DFT results

(110)-oriented Heusler VFe2Si surface by DFT-r2SCAN → vacuum work function 4.6 eV
(103)-oriented Ni2SrAs2 surface (space group I4/mmm), non-spin-polarized by DFT-r2SCAN → vacuum work function 3.8 eV